crystal & case & functional & remark & built-in voltage (top electron barrier minus bottom, at zero displacement field) [V] \\
\hline
a shorted capacitor of wurtzite Al0.67Sc0.33N (0001) between Mo(110) electrodes & 8 cation planes thick, ordered alloy with zigzag chains of the rarer cation, bcc Mo strained to fit the film, single domain, with Si in place of all the outermost cations at its top interface & TASK on r2SCAN+rVV10 geometries & not checked against measurements; an interface reacted; such voltages were far off in lab checks, mostly with the wrong sign & 0.31 \\
shorted metal-ferroelectric-metal structure of Pca2_1 Hf0.5Zr0.5O2(001) with Ti-terminated TiN(111) as top and bottom electrodes & 8 cation planes thick, ordered alloy, rock-salt TiN strained to fit the film, abrupt single-domain model, polarization counted from cubic fluorite, with 1/6 O removed for each outermost cation at its top interface & r2SCAN+rVV10 & not checked against measurements; a band edge is near the Fermi level in r2SCAN+rVV10, so carriers may spill into the film; electrons in the film probably pin an interface's barrier; such voltages were far off in lab checks, mostly with the wrong sign & -0.01 \\